* Li5Ca3GeN5 (space group P1): DFT (r2SCAN) enthalpy of formation -0.69 eV atom⁻¹